1. non-crystalline Ga-Zn oxide of metal composition Ga:Zn = 1:5, Zn atom (bonded to 4 O at 1.96 to 2.03 Å), melt-quench model no. 3, without defects: r2SCAN with semicore states (remark: such values missed their lab check; a learned potential made the glass) ⁶⁷Zn NMR quadrupolar coupling parameter C_Q -24.0 MHz